{"formula": "gas-phase dissociation WO(NMe2)⁻ → WO + NMe2⁻", "xc": "ωB97M-V//ωB97X-D3(BJ)", "remark": "not checked against measurements; a ground state's spin is unsure", "ΔE of dissociation at 0 K [eV]": 4.20}